When three-coordinated Si defect (2 × Si, 1 × O neighbors) near the interface of Si(001) with HfSiO4 (0.7 Å into the Si from interface 1, the upper (001) face of Si against HfSiO4, total charge +1, reaction: Si-H + H in a bond of the channel → bare Si + H2) is calculated with r2SCAN + harmonic transition-state theory (remark: one path at one site in one model; only H's modes are counted; no tunnelling; the same calculation in HSE06 missed its lab check), the k_r,H/k_r,D at 125 °C is 2.4 and the k_r,H/k_r,D at 400 °C is 2.1.
When a Si dangling bond (backed by two Si and one Ge, a centre of the Pb family) near the interface of SiO2 on Si0.5Ge0.5(001) strained to Si (0.9 Å into the Si0.5Ge0.5 from interface 1, total charge 0, reaction: Si• + H2O → Si-OH + H) is calculated with r2SCAN + harmonic transition-state theory (remark: one path at one site in one model; the bonds that change differ from those named; the released atom ends up bonded, not free; may include a change elsewhere in the stack; only H's modes are counted; no tunnelling; not checked against measurements), the k_r,H/k_r,D at 125 °C is 2.4 and the k_r,H/k_r,D at 400 °C is 1.8.